DFT results

Pb2TiNbO6 (P4/mmm), +1% biaxial strain in the (001) plane | SCAN+rVV10 | N(E) within ~0.2 eV of E_F 0.259 states/eV per atom | E_strain 2.815 meV per atom | ⟨σ_∥⟩ (tension positive) 3.638 GPa
CdTi5 (P-6m2), at 10 GPa | DFT-LDA | N(E) within ~0.2 eV of E_F 0.911 states/eV per atom
orthorhombic Y2ZnSi2 (Immm) | DFT-LDA | N(E) within ~0.2 eV of E_F 0.715 states/eV per atom
rhombohedral Pd3InSnSe2 (R-3m) | r²SCAN | N(E) within ~0.2 eV of E_F 0.543 states/eV per atom
orthorhombic Zr3MoPt2Si3 (Amm2) | GGA-PBEsol | N(E) within ~0.2 eV of E_F 0.307 states/eV per atom | Hill shear modulus 102.7 GPa | polycrystalline Young's modulus (Hill) 262.6 GPa | ν_H 0.278 | v_L (polycrystal) 5.897 km/s | transverse sound velocity v_t of the polycrystalline aggregate 3.268 km/s
BaN2 (C2/c) | r²SCAN+rVV10 | N(E) within ~0.2 eV of E_F 0.470 states/eV per atom
cubic AuIn2 (Fm-3m) | r²SCAN | N(E) within ~0.2 eV of E_F 0.331 states/eV per atom | mean carrier speed at the Fermi energy 12.17 10⁵ m/s | directionally averaged bare plasma frequency 7.532 eV | orientationally averaged ρλ figure of merit 11.16 10⁻¹⁶ Ω m²
cubic ZrIrCoAl (F-43m), (001)-plane biaxial strain: -1.2% | WC | N(E) within ~0.2 eV of E_F 0.386 states/eV per atom | mean carrier speed at the Fermi energy 3.571 10⁵ m/s | spin polarisation in the vicinity of the Fermi level 57.74 % | maximum site-projected spin moment 0.940 μ_B
orthorhombic ZrCoZn (Cmcm), +1.6% [001] uniaxial strain | GGA-PBEsol | N(E) within ~0.2 eV of E_F 0.592 states/eV per atom | E_strain 1.959 meV per atom | uniaxial stress σ (positive in tension) 2.517 GPa
Hf3Zn2In (P4/mmm), -0.5% uniaxial strain along [001] | optB88-vdW | N(E) within ~0.2 eV of E_F 0.791 states/eV per atom
orthorhombic TiGaSi (Cmcm), (001)-plane biaxial strain: -1.2% | GGA-PBEsol | N(E) within ~0.2 eV of E_F 0.504 states/eV per atom | E_strain 3.084 meV per atom | ⟨σ_∥⟩ (tension positive) -2.990 GPa
orthorhombic Au4InSn3 (Pmm2) | r²SCAN+SOC | N(E) within ~0.2 eV of E_F 0.302 states/eV per atom
tetragonal Zr3MoAu2 (P4/mmm), in the unit cell of Zr3MoRh2 | r²SCAN | N(E) within ~0.2 eV of E_F 0.833 states/eV per atom | directionally averaged bare plasma frequency 4.597 eV | intraband plasma energy for polarisation parallel to the basal plane 4.682 eV | intraband plasma frequency ω_p (E ∥ c) 4.421 eV | orientationally averaged ρλ figure of merit 10.70 10⁻¹⁶ Ω m² | (ρλ)_ab 10.26 10⁻¹⁶ Ω m²
Zr2RuCo3 (R-3m) | r²SCAN (remark: doubtful: the cells may be in different spin or electronic states, so their differences needn't come from the stated change) | N(E) within ~0.2 eV of E_F 1.094 states/eV per atom
LaPd2Ga (R-3m) | HSE | N(E) within ~0.2 eV of E_F 0.436 states/eV per atom | mean carrier speed at the Fermi energy 6.614 10⁵ m/s | Hill shear modulus 30.37 GPa | polycrystalline Young's modulus (Hill) 81.76 GPa | elastic stiffness coefficient c11 149.0 GPa | elastic stiffness coefficient c12 75.29 GPa
monoclinic AgBrCl (P2_1/m), ε = +2% along [010], all other strain components zero | r²SCAN+D3(BJ) | N(E) within ~0.2 eV of E_F 0.755 states/eV per atom | E_strain 2.092 meV per atom | uniaxial stress σ (positive in tension) 1.219 GPa
trigonal TaSnSSe3 (P3m1) | DFT-LDA | N(E) within ~0.2 eV of E_F 0.561 states/eV per atom
Ti4GaGe (P-6m2) | HLE17 | N(E) within ~0.2 eV of E_F 0.975 states/eV per atom
tetragonal Nb2Hf2GeSi (P4mm) | GGA-PBEsol | N(E) within ~0.2 eV of E_F 0.672 states/eV per atom | Hill shear modulus 50.42 GPa | polycrystalline Young's modulus (Hill) 136.6 GPa | elastic stiffness coefficient c11 194.5 GPa | elastic stiffness coefficient c12 171.7 GPa | elastic stiffness coefficient c13 89.94 GPa
HfZr2Pd (P4/mmm) | HISS | N(E) within ~0.2 eV of E_F 0.816 states/eV per atom | mean carrier speed at the Fermi energy 3.444 10⁵ m/s
orthorhombic Zr2Zn3In (Pmm2) | HSE | N(E) within ~0.2 eV of E_F 0.375 states/eV per atom | Hill shear modulus 71.64 GPa | polycrystalline Young's modulus (Hill) 175.0 GPa | ν_H 0.221 | v_L (polycrystal) 5.205 km/s | transverse sound velocity v_t of the polycrystalline aggregate 3.114 km/s
Nb3Mo3IrAl (R3) | DFT-LDA (remark: doubtful: the average over energy may be far from the value at the Fermi level itself, and can even change the other way) | N(E) within ~0.2 eV of E_F 1.134 states/eV per atom
tetragonal HfTaNb (I4mm) | GGA-PBEsol | N(E) within ~0.2 eV of E_F 1.369 states/eV per atom | mean carrier speed at the Fermi energy 3.637 10⁵ m/s | Hill shear modulus 48.52 GPa | polycrystalline Young's modulus (Hill) 131.4 GPa | elastic stiffness coefficient c11 228.5 GPa | elastic stiffness coefficient c12 103.9 GPa
Sr2AuAl7 (P-4m2) | AM05 | N(E) within ~0.2 eV of E_F 0.256 states/eV per atom